Simulation summary

compound & space group & system & functional & calculated VBM–CBM gap [eV] \\
\hline
CH₄N₂Te & P2₁2₁2 & at 0.5 GPa & rVV10 & 1.65 \\